First-principles data

r2SCAN meta-GGA predicts that K2Li3InO4 (potassium lithium indium oxide) (P-1, No. 2) (temperature: 300) has a max. principal κ_L (300 K, BTE, r2SCAN) of 1.99 W m⁻¹ K⁻¹, a lattice contribution to the thermal conductivity at 300 K (directional average, single isotope per element, r2SCAN + BTE) of 1.64 W m⁻¹ K⁻¹, a four-phonon contribution to the total scattering rate of heat-carrying phonons at 300 K (BTE, r2SCAN) of 20 % and a phonon MFP at 50% of cumulative κ_L at 300 K from the Boltzmann transport equation with r2SCAN of 11.8 nm.
r2SCAN meta-GGA gives RbNa2Ag3P2 (rubidium sodium silver phosphide) (R-3m, No. 166) (temperature: 300) a max. principal κ_L (300 K, BTE, r2SCAN) of 0.85 W m⁻¹ K⁻¹, a 300 K lattice thermal conductivity (LTC) in the lowest-κ direction from r2SCAN Boltzmann transport calculations of 0.82 W m⁻¹ K⁻¹, a κ_L anisotropy (max/min) at 300 K from the r²SCAN phonon BTE of 1.03, a lattice contribution to the thermal conductivity at 300 K (directional average, single isotope per element, r2SCAN + BTE) of 0.83 W m⁻¹ K⁻¹, a mean relative spectral width of the phonon modes at 300 K from Boltzmann transport theory at the r²SCAN level of 4.7 % and a phonon MFP at 50% of cumulative κ_L at 300 K from the Boltzmann transport equation with r2SCAN of 7.0 nm.
r2SCAN meta-GGA predicts that PbGa2S4 (Cccm) (temperature: 300) has a max. principal κ_L (300 K, BTE, r2SCAN) of 2.01 W m⁻¹ K⁻¹, a lattice thermal conductivity along the least conductive direction at 300 K (r2SCAN) of 0.47 W m⁻¹ K⁻¹, a lattice thermal conductivity anisotropy κ_max/κ_min at 300 K (r2SCAN) of 4.3, a lattice contribution to the thermal conductivity at 300 K (directional average, single isotope per element, r2SCAN + BTE) of 1.02 W m⁻¹ K⁻¹, an average frequency-normalised phonon broadening at 300 K at the r2SCAN level of 5.1 % and a fractional contribution of intermode tunnelling to κ_ph at T = 300 K from the phonon Boltzmann equation in r2SCAN of 18 %.
r2SCAN meta-GGA predicts that RaZrO3 (Pm-3m) (temperature: 300) has a max. principal κ_L (300 K, BTE, r2SCAN) of 9.01 W m⁻¹ K⁻¹, a 300 K lattice thermal conductivity (LTC) in the lowest-κ direction from r2SCAN Boltzmann transport calculations of 9.01 W m⁻¹ K⁻¹, a κ_L anisotropy (max/min) at 300 K from the r²SCAN phonon BTE of 1.00, a lattice contribution to the thermal conductivity at 300 K (directional average, single isotope per element, r2SCAN + BTE) of 9.06 W m⁻¹ K⁻¹, an average frequency-normalised phonon broadening at 300 K at the r2SCAN level of 2.2 % and a phonon MFP at 50% of cumulative κ_L at 300 K from the Boltzmann transport equation with r2SCAN of 17.8 nm.
r2SCAN meta-GGA predicts that K2MgTi5O12 (potassium magnesium titanium oxide) (Amm2, No. 38) (temperature: 300) has a max. principal κ_L (300 K, BTE, r2SCAN) of 4.37 W m⁻¹ K⁻¹, a lattice contribution to the thermal conductivity at 300 K (directional average, single isotope per element, r2SCAN + BTE) of 3.05 W m⁻¹ K⁻¹, a four-phonon contribution to the total scattering rate of heat-carrying phonons at 300 K (BTE, r2SCAN) of 14 % and a phonon MFP at 50% of cumulative κ_L at 300 K from the Boltzmann transport equation with r2SCAN of 5.6 nm.
r2SCAN meta-GGA predicts that Tl4Al3Ge3O12Br (P-43n, No. 218) (temperature: 300) has a max. principal κ_L (300 K, BTE, r2SCAN) of 0.83 W m⁻¹ K⁻¹, a lattice contribution to the thermal conductivity at 300 K (directional average, single isotope per element, r2SCAN + BTE) of 0.83 W m⁻¹ K⁻¹, a four-phonon contribution to the total scattering rate of heat-carrying phonons at 300 K (BTE, r2SCAN) of 13 % and a phonon MFP at 50% of cumulative κ_L at 300 K from the Boltzmann transport equation with r2SCAN of 1.8 nm.
r2SCAN+rVV10 gives CsPdSe2 (cesium palladium selenide) (C2/m, No. 12) (temperature: 300) a max. principal κ_L (300 K, BTE, r2SCAN) of 0.82 W m⁻¹ K⁻¹, a lattice contribution to the thermal conductivity at 300 K (directional average, single isotope per element, r2SCAN + BTE) of 0.61 W m⁻¹ K⁻¹, a four-phonon contribution to the total scattering rate of heat-carrying phonons at 300 K (BTE, r2SCAN) of 13 % and a phonon MFP at 50% of cumulative κ_L at 300 K from the Boltzmann transport equation with r2SCAN of 8.4 nm.
r2SCAN meta-GGA gives CdZrO3 (cadmium zirconium oxide) (R3c, No. 161) (temperature: 300) a max. principal κ_L (300 K, BTE, r2SCAN) of 5.75 W m⁻¹ K⁻¹, a 300 K lattice thermal conductivity (LTC) in the lowest-κ direction from r2SCAN Boltzmann transport calculations of 5.75 W m⁻¹ K⁻¹, a κ_L anisotropy (max/min) at 300 K from the r²SCAN phonon BTE of 1.00, a lattice contribution to the thermal conductivity at 300 K (directional average, single isotope per element, r2SCAN + BTE) of 5.79 W m⁻¹ K⁻¹, an average frequency-normalised phonon broadening at 300 K at the r2SCAN level of 3.2 % and a fractional contribution of intermode tunnelling to κ_ph at T = 300 K from the phonon Boltzmann equation in r2SCAN of 8 %.
r2SCAN meta-GGA gives marcasite FeS2 (Pnnm) (temperature: 300, grain: 50) a max. principal κ_L (300 K, BTE, r2SCAN) of 75.00 W m⁻¹ K⁻¹, a 300 K lattice thermal conductivity (LTC) in the lowest-κ direction from r2SCAN Boltzmann transport calculations of 48.60 W m⁻¹ K⁻¹, a κ_L anisotropy (max/min) at 300 K from the r²SCAN phonon BTE of 1.54, a lattice contribution to the thermal conductivity at 300 K (directional average, single isotope per element, r2SCAN + BTE) of 64.07 W m⁻¹ K⁻¹, a mean relative spectral width of the phonon modes at 300 K from Boltzmann transport theory at the r²SCAN level of 0.2 % and a fractional contribution of intermode tunnelling to κ_ph at T = 300 K from the phonon Boltzmann equation in r2SCAN of 0.0 %.
r2SCAN meta-GGA predicts that SrZnF4 (I41/a) (temperature: 300) has a max. principal κ_L (300 K, BTE, r2SCAN) of 1.97 W m⁻¹ K⁻¹, a 300 K lattice thermal conductivity (LTC) in the lowest-κ direction from r2SCAN Boltzmann transport calculations of 1.71 W m⁻¹ K⁻¹, a κ_L anisotropy (max/min) at 300 K from the r²SCAN phonon BTE of 1.15, a lattice contribution to the thermal conductivity at 300 K (directional average, single isotope per element, r2SCAN + BTE) of 1.89 W m⁻¹ K⁻¹, an average frequency-normalised phonon broadening at 300 K at the r2SCAN level of 5.4 % and an off-diagonal share of κ_lat at 300 K with the r2SCAN meta-GGA of 24 %.
r2SCAN meta-GGA gives Si3P2 (C2/m, No. 12) (temperature: 300) a max. principal κ_L (300 K, BTE, r2SCAN) of 76.05 W m⁻¹ K⁻¹, a lattice thermal conductivity along the least conductive direction at 300 K (r2SCAN) of 6.74 W m⁻¹ K⁻¹, a lattice thermal conductivity anisotropy κ_max/κ_min at 300 K (r2SCAN) of 11.3, a lattice contribution to the thermal conductivity at 300 K (directional average, single isotope per element, r2SCAN + BTE) of 39.99 W m⁻¹ K⁻¹, an average frequency-normalised phonon broadening at 300 K at the r2SCAN level of 0.4 % and a fractional contribution of intermode tunnelling to κ_ph at T = 300 K from the phonon Boltzmann equation in r2SCAN of 0.0 %.
r2SCAN meta-GGA gives cubic Y2O3 (temperature: 300) a max. principal κ_L (300 K, BTE, r2SCAN) of 13.19 W m⁻¹ K⁻¹, a lattice contribution to the thermal conductivity at 300 K (directional average, single isotope per element, r2SCAN + BTE) of 13.26 W m⁻¹ K⁻¹, a four-phonon contribution to the total scattering rate of heat-carrying phonons at 300 K (BTE, r2SCAN) of 2 % and a phonon MFP at 50% of cumulative κ_L at 300 K from the Boltzmann transport equation with r2SCAN of 128.9 nm.
r2SCAN meta-GGA predicts that 3R-LaCuO2 (temperature: 300, grain: 20) has a max. principal κ_L (300 K, BTE, r2SCAN) of 20.90 W m⁻¹ K⁻¹, a lattice contribution to the thermal conductivity at 300 K (directional average, single isotope per element, r2SCAN + BTE) of 15.46 W m⁻¹ K⁻¹, a four-phonon contribution to the total scattering rate of heat-carrying phonons at 300 K (BTE, r2SCAN) of 17 % and a phonon MFP at 50% of cumulative κ_L at 300 K from the Boltzmann transport equation with r2SCAN of 187.7 nm.
r2SCAN meta-GGA predicts that Li4TiSiO6 (Cm) (temperature: 300) has a max. principal κ_L (300 K, BTE, r2SCAN) of 11.10 W m⁻¹ K⁻¹, a lattice contribution to the thermal conductivity at 300 K (directional average, single isotope per element, r2SCAN + BTE) of 9.29 W m⁻¹ K⁻¹, a four-phonon contribution to the total scattering rate of heat-carrying phonons at 300 K (BTE, r2SCAN) of 8 % and a phonon MFP at 50% of cumulative κ_L at 300 K from the Boltzmann transport equation with r2SCAN of 35.0 nm.
r2SCAN meta-GGA predicts that Rb2UO4 (rubidium uranium oxide) (I4/mmm, No. 139) (temperature: 300) has a max. principal κ_L (300 K, BTE, r2SCAN) of 4.32 W m⁻¹ K⁻¹, a 300 K lattice thermal conductivity (LTC) in the lowest-κ direction from r2SCAN Boltzmann transport calculations of 1.82 W m⁻¹ K⁻¹, a κ_L anisotropy (max/min) at 300 K from the r²SCAN phonon BTE of 2.37, a lattice contribution to the thermal conductivity at 300 K (directional average, single isotope per element, r2SCAN + BTE) of 3.50 W m⁻¹ K⁻¹, an average frequency-normalised phonon broadening at 300 K at the r2SCAN level of 3.4 % and an off-diagonal share of κ_lat at 300 K with the r2SCAN meta-GGA of 6 %.
r2SCAN meta-GGA gives α-Rh2O3 (temperature: 300) a max. principal κ_L (300 K, BTE, r2SCAN) of 67.24 W m⁻¹ K⁻¹, a 300 K lattice thermal conductivity (LTC) in the lowest-κ direction from r2SCAN Boltzmann transport calculations of 65.70 W m⁻¹ K⁻¹, a κ_L anisotropy (max/min) at 300 K from the r²SCAN phonon BTE of 1.02, a lattice contribution to the thermal conductivity at 300 K (directional average, single isotope per element, r2SCAN + BTE) of 66.26 W m⁻¹ K⁻¹, a mean relative spectral width of the phonon modes at 300 K from Boltzmann transport theory at the r²SCAN level of 0.4 % and a fractional contribution of intermode tunnelling to κ_ph at T = 300 K from the phonon Boltzmann equation in r2SCAN of 0.0 %.
r2SCAN meta-GGA gives La2O2Se (P-3m1, No. 164) (temperature: 300) a max. principal κ_L (300 K, BTE, r2SCAN) of 10.60 W m⁻¹ K⁻¹, a 300 K lattice thermal conductivity (LTC) in the lowest-κ direction from r2SCAN Boltzmann transport calculations of 8.53 W m⁻¹ K⁻¹, a lattice contribution to the thermal conductivity at 300 K (directional average, single isotope per element, r2SCAN + BTE) of 10.06 W m⁻¹ K⁻¹, a mean relative spectral width of the phonon modes at 300 K from Boltzmann transport theory at the r²SCAN level of 1.7 %, a fractional contribution of intermode tunnelling to κ_ph at T = 300 K from the phonon Boltzmann equation in r2SCAN of 1 % and a four-phonon contribution to the total scattering rate of heat-carrying phonons at 300 K (BTE, r2SCAN) of 5 %.
r2SCAN meta-GGA gives ordered inverse spinel Zn2TiO4 (temperature: 300) a max. principal κ_L (300 K, BTE, r2SCAN) of 5.18 W m⁻¹ K⁻¹, a lattice contribution to the thermal conductivity at 300 K (directional average, single isotope per element, r2SCAN + BTE) of 5.02 W m⁻¹ K⁻¹, a four-phonon contribution to the total scattering rate of heat-carrying phonons at 300 K (BTE, r2SCAN) of 9 % and a phonon MFP at 50% of cumulative κ_L at 300 K from the Boltzmann transport equation with r2SCAN of 86.9 nm.
r2SCAN meta-GGA predicts that AlTaO4 (aluminum tantalum oxide) (I41md, No. 109) (temperature: 300) has a max. principal κ_L (300 K, BTE, r2SCAN) of 11.18 W m⁻¹ K⁻¹, a lattice contribution to the thermal conductivity at 300 K (directional average, single isotope per element, r2SCAN + BTE) of 10.89 W m⁻¹ K⁻¹, a four-phonon contribution to the total scattering rate of heat-carrying phonons at 300 K (BTE, r2SCAN) of 5 % and a phonon MFP at 50% of cumulative κ_L at 300 K from the Boltzmann transport equation with r2SCAN of 39.7 nm.
r2SCAN meta-GGA gives KRhO2 (potassium rhodium oxide) (R-3m, No. 166) (temperature: 300, grain: 20) a max. principal κ_L (300 K, BTE, r2SCAN) of 46.30 W m⁻¹ K⁻¹, a lattice contribution to the thermal conductivity at 300 K (directional average, single isotope per element, r2SCAN + BTE) of 35.66 W m⁻¹ K⁻¹, a four-phonon contribution to the total scattering rate of heat-carrying phonons at 300 K (BTE, r2SCAN) of 19 % and a phonon MFP at 50% of cumulative κ_L at 300 K from the Boltzmann transport equation with r2SCAN of 51.4 nm.
r2SCAN meta-GGA predicts that PtSiS (Pca21, No. 29) (temperature: 300) has a max. principal κ_L (300 K, BTE, r2SCAN) of 40.30 W m⁻¹ K⁻¹, a lattice contribution to the thermal conductivity at 300 K (directional average, single isotope per element, r2SCAN + BTE) of 35.68 W m⁻¹ K⁻¹, a four-phonon contribution to the total scattering rate of heat-carrying phonons at 300 K (BTE, r2SCAN) of 4 % and a phonon MFP at 50% of cumulative κ_L at 300 K from the Boltzmann transport equation with r2SCAN of 200.0 nm.
r2SCAN meta-GGA gives Rb2TeO4 (P4122) (temperature: 300) a max. principal κ_L (300 K, BTE, r2SCAN) of 1.36 W m⁻¹ K⁻¹, a lattice contribution to the thermal conductivity at 300 K (directional average, single isotope per element, r2SCAN + BTE) of 0.87 W m⁻¹ K⁻¹, a four-phonon contribution to the total scattering rate of heat-carrying phonons at 300 K (BTE, r2SCAN) of 10 % and a phonon MFP at 50% of cumulative κ_L at 300 K from the Boltzmann transport equation with r2SCAN of 10.6 nm.
r2SCAN meta-GGA predicts that PtO2 (platinum oxide) (C2/m, No. 12) (temperature: 300) has a max. principal κ_L (300 K, BTE, r2SCAN) of 197.07 W m⁻¹ K⁻¹, a 300 K lattice thermal conductivity (LTC) in the lowest-κ direction from r2SCAN Boltzmann transport calculations of 37.27 W m⁻¹ K⁻¹, a κ_L anisotropy (max/min) at 300 K from the r²SCAN phonon BTE of 5.29, a lattice contribution to the thermal conductivity at 300 K (directional average, single isotope per element, r2SCAN + BTE) of 102.87 W m⁻¹ K⁻¹, a mean relative spectral width of the phonon modes at 300 K from Boltzmann transport theory at the r²SCAN level of 0.3 % and a fractional contribution of intermode tunnelling to κ_ph at T = 300 K from the phonon Boltzmann equation in r2SCAN of 0.0 %.
r2SCAN meta-GGA gives layered perovskite NaYTiO4 (P-421m, No. 113) (temperature: 300) a max. principal κ_L (300 K, BTE, r2SCAN) of 2.94 W m⁻¹ K⁻¹, a lattice contribution to the thermal conductivity at 300 K (directional average, single isotope per element, r2SCAN + BTE) of 2.47 W m⁻¹ K⁻¹, a four-phonon contribution to the total scattering rate of heat-carrying phonons at 300 K (BTE, r2SCAN) of 15 % and a phonon MFP at 50% of cumulative κ_L at 300 K from the Boltzmann transport equation with r2SCAN of 15.3 nm.